Simulation summary

| Crystal | Space group | System | Method | Remark | Result |
|---|---|---|---|---|---|
| LaY4Ag | P4/mmm | - | r²SCAN+rVV10 | - | density of states within about 0.4 eV of the Fermi energy 1.377 states/eV per atom |
| HgZn2S3 (mercury zinc sulfide) | P21 | (110) face, film thickness 11.4 Å | DFT-LDA | doubtful: it includes the strain energy of another functional's geometry | γ_surf 0.45 J/m² |
| Y-Ru-Cu compound Y2Ru3Cu | R-3m | neutral Y-on-Cu antisite defect (Y_Cu), 24-atom host supercell | r²SCAN | - | density of states within about 0.4 eV of the Fermi energy 0.959 states/eV per atom |
| NbMoS2Se2 | - | Te substituting for S (Te_S) (next to 1 Mo and 2 Nb) in a sheet, 1 of 12 replaced | r²SCAN | - | density of states within about 0.4 eV of the Fermi energy 0.467 states/eV per atom |
| Mn-Co-Ga compound MnCo2Ga8 | Cmmm | - | GGA-PBEsol | - | average volume per atom 15.5 A^3/atom |
| TiWP2 | P-3m1 | neutral Ti vacancy, 36-atom cell | r²SCAN | - | density of states within about 0.4 eV of the Fermi energy 0.457 states/eV per atom |
| Pb4S3Se | Fmm2 | neutral S-on-Pb antisite defect (S_Pb) (next to 5 S and 1 Se), 32 atoms per supercell, pure elements as reference | DFT-LDA | doubtful: it includes the strain energy of another functional's geometry | defect formation enthalpy ΔH_f 2.61 eV |
| Rb2ZnPo2 | Ibam | Ga substituting for Zn (Ga_Zn), 1 of 6 replaced | r²SCAN+rVV10 | - | total magnetic moment per cell 1 Bohr magnetons; largest local magnetic moment (spin contribution) 0.176 Bohr magnetons |